NbMo3 (Fm-3m) / phonons alone in PBEsol, at 300 K, with spin-orbit coupling / phonon contribution to the electrical resistivity at 300 K, including spin-orbit effects: 5.76 uOhm cm / electron λ_mfp (300 K, with SOC): 13.9 nm
HgSb2 (P-3m1) / phonons alone in PBEsol, at 300 K, with spin-orbit coupling / phonon contribution to the electrical resistivity at 300 K, including spin-orbit effects: 22.80 uOhm cm / electron λ_mfp (300 K, with SOC): 7.5 nm